DFT results

crystal	symmetry	case	functional	remark	result
ZnRuBa2O6	Fm-3m	uniaxial strain ε = +1% along [111]	CHGNet 0.3.0 (machine-learned potential)	not the ground state	strain-induced change in total energy 0.516 meV atom⁻¹; longitudinal stress in uniaxial tension (+) or compression (−) 1.279 GPa
magnesium germanium nitride (MgGeN2)	I-42d	ε_biax = -3.6% in the (110) plane	r2SCAN	-	strain-induced change in total energy 29.41 meV atom⁻¹; ⟨σ_∥⟩ (tension positive) -10.83 GPa
lithium iodide (LiI)	P-3m1	uniaxial strain ε = -0.5% along [1-100]	rVV10	-	strain-induced change in total energy 0.025 meV atom⁻¹; longitudinal stress in uniaxial tension (+) or compression (−) -0.051 GPa
BaSiP2O8	C2/m	-3% [010] uniaxial strain, lateral dimensions fixed	r2SCAN	-	strain-induced change in total energy 11.50 meV atom⁻¹; longitudinal stress in uniaxial tension (+) or compression (−) -10.09 GPa
Zn3Al	R-3m	ε_biax = +3% in the (0001) plane	PET-OMat-S (machine-learned potential)	-	strain-induced change in total energy 0.932 meV atom⁻¹; ⟨σ_∥⟩ (tension positive) 0.863 GPa
ordered Al0.75Ga0.25O	P1	uniaxial strain ε = -2.4% along [001]	PBEsol	-	strain-induced change in total energy 3.501 meV atom⁻¹; longitudinal stress in uniaxial tension (+) or compression (−) -3.113 GPa
wurtzite zinc oxide	P63mc	ε_biax = +1.2% in the (10-10) plane	MACE-MPA-0 (machine-learned potential)	-	strain-induced change in total energy 1.981 meV atom⁻¹; ⟨σ_∥⟩ (tension positive) 2.131 GPa
InK4I3Br2	C2/m	+3% [010] uniaxial strain, lateral dimensions fixed	r2SCAN	-	strain-induced change in total energy 3.411 meV atom⁻¹; longitudinal stress in uniaxial tension (+) or compression (−) 0.826 GPa
YSeO3F	P21/m	uniaxial strain ε = +0.75% along [100]	r2SCAN	-	strain-induced change in total energy 0.422 meV atom⁻¹; longitudinal stress in uniaxial tension (+) or compression (−) 1.085 GPa
SnMgCuAgTe4	I-4	uniaxial strain ε = -1% along [001]	r2SCAN	-	strain-induced change in total energy 0.280 meV atom⁻¹; longitudinal stress in uniaxial tension (+) or compression (−) -0.281 GPa
Al2Ga2N3As	P3m1	ε_biax = +3% in the (0001) plane	PET-MAD-S 1.6 (machine-learned potential)	-	strain-induced change in total energy 18.33 meV atom⁻¹; ⟨σ_∥⟩ (tension positive) 7.190 GPa
ordered KNa0.5Li0.5S0.5Se0.5	Pmm2	ε_biax = -1% in the (100) plane	PBEsol	-	strain-induced change in total energy 0.830 meV atom⁻¹; ⟨σ_∥⟩ (tension positive) -0.545 GPa
ZnMg6O7	I4/mmm	(110)-plane biaxial strain: +2.4%, cell clamped out of plane	r2SCAN	-	strain-induced change in total energy 12.21 meV atom⁻¹; ⟨σ_∥⟩ (tension positive) 8.538 GPa
PbCuAsO4	P-1	ε_biax = +1.5% in the (001) plane	PET-OMat-S (machine-learned potential)	-	strain-induced change in total energy 1.869 meV atom⁻¹; ⟨σ_∥⟩ (tension positive) 0.857 GPa
PbCdSn2Se4	Pmmm	+1.12% shear strain between [100] and [010]	LDA	-	strain-induced change in total energy 0.141 meV atom⁻¹; shear stress 0.166 GPa
bixbyite In2O3	Ia-3	+1.5% biaxial strain in the (111) plane	PBEsol	-	strain-induced change in total energy 4.282 meV atom⁻¹; ⟨σ_∥⟩ (tension positive) 3.429 GPa